We ran GGA-PBEsol on NaBiF6 [P312] and found that its heat of formation is -2.16 eV/atom.
When orthorhombic CaMg2Se3 [#71] is calculated with optB86b-vdW, the heat of formation is -1.56 eV/atom.
We ran GGA-PBEsol on Mg2NiO3 [Immm] and found that its heat of formation is -2.06 eV/atom.
We ran DFT-LDA on cubic ZrCu4Al [#216] and found that its heat of formation is -0.21 eV/atom.
When orthorhombic Na2HgBrCl3 [#38] is calculated with BEEF-vdW, the heat of formation is -1.37 eV/atom.
When rhombohedral Ru2O3 [#167] is calculated with DFT-LDA, the heat of formation is -1.10 eV/atom.
When Tl2PbI4 [C2/m] is calculated with r²SCAN, the heat of formation is -0.88 eV/atom.
When Ti2MoGa2 [C2/m] is calculated with AM05, the heat of formation is -0.34 eV/atom.
We ran r2SCAN+SOC on rhombohedral BaSrPdSi [#160] and found that its heat of formation is -0.60 eV/atom.
We ran r2SCAN+SOC on monoclinic Ca3Ga2P4 [#15] and found that its heat of formation is -1.05 eV/atom.
We ran BEEF-vdW on Cu2ZnGeTe4 [I-4] and found that its heat of formation is -0.19 eV/atom.
We ran HSE on cubic Nb2VMo [#216] (remark: doubtful: it includes the strain energy of another functional's geometry) and found that its heat of formation is -0.01 eV/atom.
We ran optPBE-vdW on orthorhombic Y2Co2SiGe [#74] and found that its heat of formation is -0.70 eV/atom.
We ran MACE-MPA-0+D3(BJ) (machine-learned potential) on Lu2SSeH2 [P-3m1] and found that its heat of formation is -1.62 eV/atom.
We ran optB86b-vdW on hexagonal Hf6NiAl2 [#189] (remark: doubtful: it includes the strain energy of another functional's geometry) and found that its heat of formation is -0.34 eV/atom.
We ran r²SCAN on tetragonal Hf2PdAg3 [#99] and found that its heat of formation is -0.24 eV/atom.